DFT results

At the DFT (r2SCAN) level, GaPt3 (P4/mbm) shows a partial DOS of Pt 5d states at E_F per eV and Pt atom of 0.63, a partial DOS of Ga 4s states at E_F per eV and Ga atom of 0.080 and a partial DOS of Ga 4p states at E_F per eV and Ga atom of 0.076.
According to DFT (r2SCAN), CuNiPt2 (R-3m) has an avg. Bader charge (Ni) of 0.42 e, an avg. Bader charge (Pt) of -0.36 e and an avg. Bader charge (Cu) of 0.31 e.